DFT results

Within r2SCAN, a (1 0 0)-oriented CuZrF6 surface [C2/m] (thickness t = 8.6 Å) is found to have an ionization potential of 8.0 eV. Within PBEsol, the Ge_As defect in Cu3AsS2Se2 [Fmm2] (1-in-4 replacement) is found to have an average DOS within approximately ±0.4 eV of the Fermi level of 0.370 states/eV per atom. a (0001)-oriented TaRh3 surface [P63/mmc] (thickness t = 8.8 Å) was studied in optB88-vdW (remark: doubtful: it includes the strain energy of another functional's geometry), where its specific surface energy equals 2.6 J/m2. Within r2SCAN+rVV10, a neutral C vacancy (site 1 of 2) in MoCrC2 [P-3m1] (32-atom cell, from the pure elements) is found to have an E_form of 1.0 eV. KLaNb2O6 [I-42m] was studied in r2SCAN, where its average DOS within approximately ±0.2 eV of the Fermi level equals 0.281 states/eV per atom. The Si_Ge defect in Sc3ZnAl3Ge2 [P31m] (1-in-6 replacement) was studied in HSE12s, where its average DOS within approximately ±0.4 eV of the Fermi level equals 0.365 states/eV per atom. Within r2SCAN, Ag4Cu3 [C2/m] is found to have an average DOS within approximately ±0.2 eV of the Fermi level of 0.269 states/eV per atom. Within PBEsol+DMFT, Nb6SeS [Pm-3] is found to have a largest local d moment surviving at long times in the paramagnet of 0.033 Bohr magnetons, a largest instantaneous d-shell magnetic moment of 1.719 Bohr magnetons and a mass enhancement factor of 1.089. Within PBEsol, CoNiB [Fdd2] is found to have a formation enthalpy of -0.2 eV/atom. Within r2SCAN, a (1 1 0)-oriented Au3AgCu2 surface [P4/mmm] (thickness t = 8.0 Å) is found to have a specific surface energy of 1.2 J/m2. Within HSE06, a (1 1 0)-oriented Y3ZnGa2 surface [P4/mmm] (thickness t = 9.9 Å) is found to have a calculated bandgap of 0.0 eV. Within r2SCAN, Ti substituting for Hf in HfTe3 [P21/m] (1 in 8) (remark: doubtful: it includes the strain energy of another functional's geometry) is found to have an energy of substitution of 0.7 eV.